DFT results

At the ωB97M-V//r2SCAN+rVV10 level, the reaction PH3(g) + H* → PH2* + H2(g) (exchange with a surface group; the two bonds swap partners) at a surface Si atom on H-covered Si0.75Ge0.25(001)-2×1, strained to the lattice of Si (−1.0%) (2.36 nm² cell) (remark: not checked against measurements; one random arrangement of the alloy) shows an energy of adsorption before reaction, with negative values for bound states of -0.28 eV, a ΔE_rxn from the separated reactants to the separated products of -0.21 eV, an energy of reaction from isolated reactants to adsorbed products, before any product desorbs of -0.25 eV and a desorption energy of the gas-phase product of 0.04 eV.

At the RPBE//r2SCAN+rVV10 level, the etch step (*N)SnF3 + HF(g) → *NH + SnF4(g) (HF breaking the last Sn-N back bond; once the site has reacted with 2 HF; Sn in place of the reacting Si atom; the site also has a dative bond to *NH; the site also has a dative bond to *NH2) on β-phase Si3N4 (0001) surface functionalized with NH2 at 6.0 groups/nm² and NH at 6.0 groups/nm² (1.50 nm² cell) (remark: not checked against measurements) shows an energy change on adsorption of the intact reactant (negative if bound) of -0.44 eV, a ΔE (separated reactants → separated products) of -0.25 eV, a ΔE_rxn (separated reactants → separated products, best site found) of -0.32 eV, a ΔE_rxn from isolated reactants to adsorbed products (before desorption) of -1.34 eV and a desorption energy E_des of the volatile product of 1.08 eV.

According to HSE06-D3(BJ)//r2SCAN+rVV10, the reaction Hf(NMe2)4 → Hf(NMe2)3* + NMe2* (dissociative adsorption) on bare β-Ga2O3(010) (1.37 nm² cell) (remark: not checked against measurements) has an energy of adsorption before reaction, with negative values for bound states of -5.07 eV, an energy of reaction, from isolated reactants to product of -6.62 eV and an energy of reaction from isolated reactants to product, at the best site identified of -6.81 eV.

At the rev-vdW-DF2//r2SCAN+rVV10 level, the etch step (*O)2SiCl2 + HF(g) → (*O)SiCl2F + *OH (HF breaking the Si-O back bond; once the site has reacted with 1 HCl) on a-SiO2 with 4.1 surface OH sites per nm² (at the Si that starts bonded to O at 1.60, O at 1.61, Cl at 2.02 and Cl at 2.04 Å, whose 1.61 Å bond breaks, 1.45 nm² cell) (remark: not checked against measurements; one patch of a glass that a learned potential made; one site of one small amorphous model; the surface is metastable, as it has a lower form) shows an energy change on adsorption of the intact reactant (negative if bound) of -0.64 eV and a ΔE_rxn from isolated reactants to product of -0.69 eV.

According to rev-vdW-DF2//r2SCAN+rVV10, the reaction Ge2H6(g) + Cl* → GeH3* + GeH3Cl(g) (exchange with a surface group; the two bonds swap partners) at a surface Ge atom next to Ge on Si(001) surface with a 2×1 surface unit cell and Cl termination (2.36 nm² cell) (remark: not checked against measurements) has an energy of adsorption before reaction, with negative values for bound states of -0.22 eV, a ΔE_rxn from the separated reactants to the separated products of -0.30 eV and an energy of reaction from isolated reactants to adsorbed products, before any product desorbs of -0.15 eV.

At the ωB97M-V//r2SCAN+rVV10 level, the reaction Hf(NEtMe)4 → Hf(NEtMe)3* + NEtMe* (dissociative adsorption) on clean (-111) facet of monoclinic ZrO2 (1.33 nm² cell) (remark: not checked against measurements; a more strongly bound state lies off this path) shows an energy of adsorption before reaction, with negative values for bound states of -3.88 eV.

At the r2SCAN+rVV10 level, the etch step HCl(g) → Cl (on 1 Hf) + H (on 1 O) (HCl splitting its H-Cl bond, starting over Hf and O) on OH-terminated a-HfO2, 6.7 OH/nm² (1.19 nm² cell) (remark: not checked against measurements; one patch of a glass that a learned potential made) shows an energy of adsorption before the reaction step (negative if bound) of -0.45 eV and a reaction energy referenced to the separated reactants of -1.16 eV.

According to rev-vdW-DF2//r2SCAN+rVV10, the reaction SiHCl3(g) → SiCl3* + H* (dissociative adsorption) at the two atoms of one dimer (bare Si and bare Si) on otherwise passivated Si(001)-(2×1):Cl surface (2.36 nm² cell) (remark: not checked against measurements) has an energy change on reactant adsorption (adsorbed minus separated) of -0.65 eV and a reaction energy ΔE_r with respect to the isolated reactants of -2.06 eV.

At the RPBE//r2SCAN+rVV10 level, the etch step Br2(g) → Br (on 1 O) + Br (on 1 Ti) (Br2 breaking its Br-Br bond) on bare rutile TiO2(110) (1.15 nm² cell) (remark: not checked against measurements; sensitive to the slab's thickness) shows an energy of adsorption before the reaction step (negative if bound) of 0.26 eV and a reaction energy referenced to the separated reactants of 0.64 eV.

According to rev-vdW-DF2//r2SCAN+rVV10, the etch step (*Ge)2(*GeH)GeF + HCl(g) → (*Ge)(*GeH)GeClF + *GeH (HCl breaking the Ge-Ge back bond) on (100) germanium with a 2×1 dimer reconstruction and every dimer atom singly H-terminated (1.28 nm² cell) (remark: not checked against measurements) has an energy change on adsorption of the intact reactant (negative if bound) of -0.40 eV and a ΔE_rxn from isolated reactants to product of -0.11 eV.

According to HSE06-D3(BJ)//r2SCAN+rVV10, the reaction AsH3(g) → AsH2* + H* (dissociative adsorption; AsH2 goes to the Ga atom and H to the P atom) at two bonded surface atoms (bare Ga and bare P) on clean (110) surface of In0.5Ga0.5P (1.36 nm² cell) (remark: not checked against measurements; one random arrangement of the alloy) has an energy of adsorption before reaction, with negative values for bound states of -0.82 eV and an energy of reaction, from isolated reactants to product of -1.16 eV.

At the HSE06-D3(BJ)//r2SCAN+rVV10 level, the reaction GeH4(g) → GeH3* + H* (dissociative adsorption; GeH3 goes to the Ga rest atom and H to the Ga adatom) at an adatom and the nearest rest atom (bare Ga and bare Ga) on clean Ga-adatom GaN(0001)-(2×2) surface (1.05 nm² cell) (remark: not checked against measurements) shows an energy of adsorption before reaction, with negative values for bound states of -0.67 eV and an energy of reaction, from isolated reactants to product of -1.88 eV.

At the RPBE//r2SCAN+rVV10 level, the reaction SiCl2(g) + CH3* → CH2(SiHCl2)* (insertion in a surface bond) at a surface C atom on otherwise H-covered 4H-SiC(000-1) (a neighbouring C bears H, 0.98 nm² cell) (remark: not checked against measurements) shows an energy of adsorption before reaction, with negative values for bound states of 0.12 eV and an energy of reaction, from isolated reactants to product of -0.73 eV.